Computed values

trigonal As1 O6 Pt1 Sr1 (P312) by r2SCAN meta-GGA => shear modulus μ 40.2 GPa, elastic modulus 108 GPa, Poisson ratio 0.34, calculated density 6.27 g cm⁻³, K 106 GPa, AU 2.5